hexagonal 2H-WS2 (P63/mmc) with W sites 2% occupied by Nb (3.7×10²⁰ dopants/cm³), non-SOC calculation, bulk layered phase, ordered array of charge-neutral dopants, undoped lattice constants from r2SCAN+rVV10 by TASK on r2SCAN+rVV10 geometries (remark: not checked against measurements) → dopant-induced VB edge shift (host-core reference) 0.050 eV, Bloch spectral weight of the VB edge 98 %, niobium character of the valence band edge 2.3 %, change in CBM energy due to doping, with the host atom cores as reference 0.017 eV, band-unfolding weight of the CBM state 98 %, fraction of the conduction band edge state on niobium 0.5 %
2H-WSe2 (space group P63/mmc) doped with 2.0×10²¹ cm⁻³ phosphorus occupying 6.25% of the selenium sites, non-SOC calculation, bulk layered phase, ordered array of charge-neutral dopants, undoped lattice constants from r2SCAN+rVV10 by LAK on r2SCAN+rVV10 geometries (remark: not checked against measurements) → dopant-induced VB edge shift (host-core reference) 0.352 eV, Bloch spectral weight of the VB edge 78 %, phosphorus character of the valence band edge 13 %, change in CBM energy due to doping, with the host atom cores as reference 0.076 eV, band-unfolding weight of the CBM state 95 %, fraction of the conduction band edge state on phosphorus 0.8 %
W-site-doped 2H-WS2 (P63/mmc) with an atomic ratio V/(W + V) of 4.17% (7.7×10²⁰ cm⁻³), non-SOC calculation, bulk layered phase, ordered array of charge-neutral dopants, undoped lattice constants from r2SCAN+rVV10 by r2SCAN on r2SCAN+rVV10 geometries (remark: not checked against measurements) → dopant-induced VB edge shift (host-core reference) 0.092 eV, Bloch spectral weight of the VB edge 97 %, vanadium character of the valence band edge 7.7 %, change in CBM energy due to doping, with the host atom cores as reference 0.038 eV, band-unfolding weight of the CBM state 98 %, fraction of the conduction band edge state on vanadium 2.4 %
3C-SiC (space group F-43m) doped with 1.5×10²¹ cm⁻³ Bi occupying 3.12% of the Si sites, periodically repeated neutral dopants, lattice constants fixed at the undoped r2SCAN values, no SOC by r2SCAN meta-GGA (remark: not checked against measurements) → dopant-induced VB edge shift (host-core reference) -0.059 eV, Bloch spectral weight of the VB edge 96 %, bismuth character of the valence band edge 1.7 %, change in CBM energy due to doping, with the host atom cores as reference -0.038 eV, band-unfolding weight of the CBM state 97 %, fraction of the conduction band edge state on bismuth 5.2 %
β-Ga2O3 (C2/m) with Sc on 8.33% of the Ga sites (3.2×10²¹ cm⁻³), periodic array of neutral dopants, site beside 6 O, at the undoped r2SCAN lattice, no spin-orbit coupling by HSE06 on r2SCAN geometries (remark: not checked against measurements) → dopant-induced VB edge shift (host-core reference) -0.037 eV, Bloch spectral weight of the VB edge 98 %, scandium character of the valence band edge 0.2 %, change in CBM energy due to doping, with the host atom cores as reference 0.269 eV, band-unfolding weight of the CBM state 93 %, fraction of the conduction band edge state on scandium 1.5 %
4H-SiC (P63mc) with N on 1.56% of the C sites (7.6×10²⁰ cm⁻³), periodic array of neutral dopants, site beside 4 Si (quasi-cubic), at the undoped r2SCAN lattice, site symmetry 3m, no spin-orbit coupling by LAK on r2SCAN geometries (remark: not checked against measurements; another form is close in energy, and other methods may prefer it) → dopant-induced VB edge shift (host-core reference) -0.026 eV, Bloch spectral weight of the VB edge 97 %, nitrogen character of the valence band edge 0.4 %, change in CBM energy due to doping, with the host atom cores as reference -0.093 eV, band-unfolding weight of the CBM state 94 %, fraction of the conduction band edge state on nitrogen 1.9 %
In2O3 (cubic, Ia-3) with a substitutional Sn content of 4.8×10²⁰/cm³ (1.56% of In lattice sites), periodic supercell, dopant charge state q = 0, site next to 6 O, undoped r2SCAN cell parameters, site point group -3, SOC not included by TASK on r2SCAN geometries (remark: not checked against measurements; another form is close in energy, and other methods may prefer it) → dopant-induced VB edge shift (host-core reference) -0.016 eV, Bloch spectral weight of the VB edge 96 %, tin character of the valence band edge 0.0 %, change in CBM energy due to doping, with the host atom cores as reference -0.070 eV, band-unfolding weight of the CBM state 99 %, fraction of the conduction band edge state on tin 1.5 %
diamond-structure Si (Fd-3m) in which Al replaces 1.85% of the atoms (N_Al = 9.2×10²⁰ cm⁻³), periodically repeated neutral dopants, lattice constants fixed at the undoped r2SCAN values, no SOC by r2SCAN meta-GGA (remark: not checked against measurements) → dopant-induced VB edge shift (host-core reference) 0.166 eV, Bloch spectral weight of the VB edge 89 %, aluminum character of the valence band edge 4.8 %, change in CBM energy due to doping, with the host atom cores as reference 0.065 eV, band-unfolding weight of the CBM state 99 %, fraction of the conduction band edge state on aluminum 1.3 %
2H-WSe2 (P63/mmc) with As on 2.08% of the Se sites (6.7×10²⁰ cm⁻³), bulk layered crystal, periodic array of neutral dopants, at the undoped r2SCAN+rVV10 lattice, no spin-orbit coupling by r2SCAN on r2SCAN+rVV10 geometries (remark: not checked against measurements) → dopant-induced VB edge shift (host-core reference) 0.079 eV, Bloch spectral weight of the VB edge 95 %, arsenic character of the valence band edge 3.0 %, change in CBM energy due to doping, with the host atom cores as reference 0.028 eV, band-unfolding weight of the CBM state 99 %, fraction of the conduction band edge state on arsenic 0.2 %
InAs (F-43m) with S on 3.12% of the As sites (5.6×10²⁰ cm⁻³), periodic array of neutral dopants, at the undoped r2SCAN+rVV10 lattice, no spin-orbit coupling by TASK on r2SCAN geometries (remark: not checked against measurements) → dopant-induced VB edge shift (host-core reference) -0.074 eV, Bloch spectral weight of the VB edge 97 %, sulfur character of the valence band edge 1.1 %, change in CBM energy due to doping, with the host atom cores as reference -0.107 eV, band-unfolding weight of the CBM state 98 %, fraction of the conduction band edge state on sulfur 1.6 %
Ge (Fd-3m) with Pb on 1.56% of the Ge sites (6.8×10²⁰ cm⁻³), periodic array of neutral dopants, at the undoped r2SCAN lattice, no spin-orbit coupling, conduction band edge taken at L by LAK on r2SCAN geometries (remark: not checked against measurements) → dopant-induced VB edge shift (host-core reference) 0.048 eV, Bloch spectral weight of the VB edge 97 %, lead character of the valence band edge 3.0 %, change in CBM energy due to doping, with the host atom cores as reference 0.001 eV, band-unfolding weight of the CBM state 98 %, fraction of the conduction band edge state on lead 0.8 %
In2O3 (Ia-3) doped on In sites at an atomic ratio Ta/(Ta + In) = 6.25% (1.9×10²¹ cm⁻³), periodic supercell, dopant charge state q = 0, site next to 6 O, undoped r2SCAN cell parameters, site point group 2, SOC not included by TASK on r2SCAN geometries (remark: not checked against measurements; another form is close in energy, and other methods may prefer it; its carriers just fill a band of the ordered array, and might be free in a random alloy) → dopant-induced VB edge shift (host-core reference) -0.192 eV, Bloch spectral weight of the VB edge 84 %, tantalum character of the valence band edge 0.2 %, change in CBM energy due to doping, with the host atom cores as reference -0.120 eV, band-unfolding weight of the CBM state 97 %, fraction of the conduction band edge state on tantalum 1.6 %
Si3Ge (P-4m2) with Te on 2.08% of the Si sites (7.5×10²⁰ cm⁻³), ordered alloy, periodic array of neutral dopants, site beside 2 Si and 2 Ge, at the undoped r2SCAN lattice, site symmetry mm2, no spin-orbit coupling by r2SCAN meta-GGA (remark: not checked against measurements; another form is close in energy, and other methods may prefer it) → dopant-induced VB edge shift (host-core reference) -0.095 eV, Bloch spectral weight of the VB edge 96 %, tellurium character of the valence band edge 2.8 %, change in CBM energy due to doping, with the host atom cores as reference -0.086 eV, band-unfolding weight of the CBM state 95 %, fraction of the conduction band edge state on tellurium 3.8 %
heavily N-doped Si3Ge (P-4m2) with 6.25% substitution on the Ge sublattice (7.5×10²⁰ cm⁻³), ordered alloy, periodic array of neutral dopants, at the undoped r2SCAN lattice, site symmetry m, no spin-orbit coupling by LAK on r2SCAN geometries (remark: not checked against measurements; another form is close in energy, and other methods may prefer it) → dopant-induced VB edge shift (host-core reference) -0.048 eV, Bloch spectral weight of the VB edge 88 %, nitrogen character of the valence band edge 2.0 %, Ev(minority spin) − Ev(majority spin) -0.019 eV, change in CBM energy due to doping, with the host atom cores as reference -0.023 eV, band-unfolding weight of the CBM state 69 %
diamond-structure Si (Fd-3m) in which C replaces 1.85% of the atoms (N_C = 9.2×10²⁰ cm⁻³), periodically repeated neutral dopants, lattice constants fixed at the undoped r2SCAN values, no SOC by HSE06 on r2SCAN geometries (remark: not checked against measurements) → dopant-induced VB edge shift (host-core reference) 0.007 eV, Bloch spectral weight of the VB edge 97 %, carbon character of the valence band edge 1.3 %, change in CBM energy due to doping, with the host atom cores as reference -0.003 eV, band-unfolding weight of the CBM state 94 %, fraction of the conduction band edge state on carbon 2.3 %
2H-MoTe2 (P63/mmc) with Re on 4.17% of the Mo sites (5.4×10²⁰ cm⁻³), bulk layered crystal, periodic array of neutral dopants, at the undoped r2SCAN+rVV10 lattice, site symmetry mm2, no spin-orbit coupling by LAK on r2SCAN+rVV10 geometries (remark: not checked against measurements; another form is close in energy, and other methods may prefer it) → dopant-induced VB edge shift (host-core reference) -0.028 eV, Bloch spectral weight of the VB edge 95 %, rhenium character of the valence band edge 3.5 %, Ev(minority spin) − Ev(majority spin) 0.042 eV, change in CBM energy due to doping, with the host atom cores as reference -0.016 eV, band-unfolding weight of the CBM state 89 %
diamond-structure Si (Fd-3m) in which Ga replaces 1.56% of the atoms (N_Ga = 7.7×10²⁰ cm⁻³), periodically repeated neutral dopants, lattice constants fixed at the undoped r2SCAN values, no SOC by TASK on r2SCAN geometries (remark: not checked against measurements) → dopant-induced VB edge shift (host-core reference) 0.140 eV, Bloch spectral weight of the VB edge 95 %, gallium character of the valence band edge 5.2 %, change in CBM energy due to doping, with the host atom cores as reference 0.065 eV, band-unfolding weight of the CBM state 99 %, fraction of the conduction band edge state on gallium 1.3 %
β-Ga2O3 (C2/m) with 5.56% F occupancy of the O sublattice (N_F = 3.2×10²¹ cm⁻³), periodic neutral impurity centers of Cs symmetry, first shell of 3 Ga with 1 in tetrahedral coordination, pristine r2SCAN lattice vectors, non-SOC calculation by TASK on r2SCAN geometries (remark: not checked against measurements; another form is close in energy, and other methods may prefer it) → dopant-induced VB edge shift (host-core reference) -0.105 eV, Bloch spectral weight of the VB edge 87 %, fluorine character of the valence band edge 0.3 %, change in CBM energy due to doping, with the host atom cores as reference -0.318 eV, band-unfolding weight of the CBM state 98 %, fraction of the conduction band edge state on fluorine 1.6 %
3C-SiC:Al (F-43m, 0.926% of Si sites, [Al] = 4.5×10²⁰ cm⁻³), periodically repeated neutral dopants, lattice constants fixed at the undoped r2SCAN values, no SOC by TASK on r2SCAN geometries (remark: not checked against measurements) → dopant-induced VB edge shift (host-core reference) 0.046 eV, Bloch spectral weight of the VB edge 92 %, aluminum character of the valence band edge 1.1 %, change in CBM energy due to doping, with the host atom cores as reference 0.025 eV, band-unfolding weight of the CBM state 100 %, fraction of the conduction band edge state on aluminum 0.4 %
3C-SiC (F-43m) with Ga on 6.25% of the Si sites (3.0×10²¹ cm⁻³), periodic array of neutral dopants, at the undoped r2SCAN lattice, no spin-orbit coupling by HSE06 on r2SCAN geometries (remark: not checked against measurements) → dopant-induced VB edge shift (host-core reference) 0.294 eV, Bloch spectral weight of the VB edge 86 %, gallium character of the valence band edge 6.3 %, change in CBM energy due to doping, with the host atom cores as reference 0.205 eV, band-unfolding weight of the CBM state 97 %, fraction of the conduction band edge state on gallium 4.4 %
ZnO (P63mc) with Zr on 2.08% of the Zn sites (8.8×10²⁰ cm⁻³), periodic array of neutral dopants, at the undoped r2SCAN lattice, no spin-orbit coupling by TASK on r2SCAN geometries (remark: not checked against measurements) → dopant-induced VB edge shift (host-core reference) -0.005 eV, Bloch spectral weight of the VB edge 86 %, zirconium character of the valence band edge 0.1 %, change in CBM energy due to doping, with the host atom cores as reference -0.084 eV, band-unfolding weight of the CBM state 98 %, fraction of the conduction band edge state on zirconium 0.8 %
SiGe (space group F-43m) doped with 8.7×10²⁰ cm⁻³ Sb occupying 3.7% of the Si sublattice, ordered-alloy model without spin-orbit coupling, periodic arrangement of neutral dopant atoms, undoped bulk r2SCAN cell dimensions by TASK on r2SCAN geometries (remark: not checked against measurements) → dopant-induced VB edge shift (host-core reference) -0.049 eV, Bloch spectral weight of the VB edge 99 %, antimony character of the valence band edge 3.4 %, change in CBM energy due to doping, with the host atom cores as reference -0.082 eV, band-unfolding weight of the CBM state 98 %, fraction of the conduction band edge state on antimony 4.2 %
3C-SiC (space group F-43m) doped with 3.0×10²¹ cm⁻³ Ge occupying 6.25% of the Si sites, periodically repeated neutral dopants, lattice constants fixed at the undoped r2SCAN values, no SOC by LAK on r2SCAN geometries (remark: not checked against measurements) → dopant-induced VB edge shift (host-core reference) 0.020 eV, Bloch spectral weight of the VB edge 98 %, germanium character of the valence band edge 2.6 %, change in CBM energy due to doping, with the host atom cores as reference 0.040 eV, band-unfolding weight of the CBM state 99 %, fraction of the conduction band edge state on germanium 4.8 %
diamond-structure Si (Fd-3m) in which B replaces 0.781% of the atoms (N_B = 3.9×10²⁰ cm⁻³), periodically repeated neutral dopants, lattice constants fixed at the undoped r2SCAN values, no SOC by LAK on r2SCAN geometries (remark: not checked against measurements) → dopant-induced VB edge shift (host-core reference) 0.048 eV, Bloch spectral weight of the VB edge 99 %, boron character of the valence band edge 1.4 %, change in CBM energy due to doping, with the host atom cores as reference 0.037 eV, band-unfolding weight of the CBM state 100 %, fraction of the conduction band edge state on boron 0.3 %